crystal & space group & theory & E_f [eV atom⁻¹] \\
\hline
monoclinic CdCu₂S₂SiTe₂ & C2 & r²SCAN+D3(BJ)-ATM & -0.4 \\
Sr2MgZnN & P4/mmm & MACE-MPA-0 (machine-learned potential) & -0.4 \\